DFT results

Calculations on an In atom (bonded to 5 O; 3.81 Å from the defect) at an O vacancy holding two H (charge +2; as one H on metal and a hydroxyl; the missing O was bonded to 2 In and 1 Ga; nearest metals Ga at 1.8 Å, In at 2.3 Å, In at 2.4 Å, Ga at 3.2 Å and In at 3.4 Å) in low-density a-InGaZnO4 (ρ = 5.24 g/cm³) with r2SCAN (remark: such values missed their lab check, which had only other elements; a learned potential made the glass) yield a C_Q(¹¹⁵In) of 227 MHz and an asymmetry parameter η of the electric field gradient tensor of 0.65.